{"formula": "YAG (Y3Al5O12)", "sg": "Ia-3d", "case": "B on Y's site, in the growth that favours it most, with chemical potentials relative to the elements of -5.15 eV for B and -8.43 eV for Y", "xc": "r2SCAN with HSE06 band edges", "remark": "not checked against measurements", "formation energy at the VBM for charge state +2 [eV]": 2.77, "formation energy at the VBM for charge state 0 [eV]": 3.67, "formation energy at the VBM for charge state -1 [eV]": 9.57, "formation energy at the VBM for charge state -2 [eV]": 15.48, "formation energy with the Fermi level at midgap [eV]": 3.67}
{"formula": "red copper oxide (Cu2O)", "sg": "Pn-3m", "case": "P-on-O substitution, under the most favourable growth conditions for the dopant, Δμ_P = -4.59 eV and Δμ_O = -1.57 eV relative to the elemental phases", "xc": "r2SCAN with HSE06 band edges", "remark": "not converged with the cell's size; not checked against measurements", "formation energy at the VBM for charge state 0 [eV]": 5.48, "formation energy at the VBM for charge state -1 [eV]": 6.62, "formation energy with the Fermi level at midgap [eV]": 5.48}
{"formula": "ordered Ga0.125Al0.875N", "sg": "Cm", "case": "Si-on-N substitution, ordered alloy, substitution at a 2a site surrounded by 3 aluminum and 1 gallium atoms on average 1.91 Å away, grown to best favour this substitution, with silicon and nitrogen chemical potentials of -1.24 and -1.3 eV referenced to the pure elements", "xc": "r2SCAN with HSE06 band edges + a polaron self-interaction correction", "remark": "not checked against measurements", "formation energy at the VBM for charge state 0 [eV]": 8.73, "formation energy with the Fermi level at midgap [eV]": 8.73}
{"formula": "diamond cubic Si", "sg": "Fd-3m", "case": "interstitial K, in the growth that favours it most, with chemical potentials relative to the elements of -0.28 eV for K", "xc": "r2SCAN with HSE06 band edges", "remark": "a lower state may be missing; not checked against measurements", "formation energy at the VBM for charge state +1 [eV]": 4.06, "formation energy with the Fermi level at midgap [eV]": 4.63}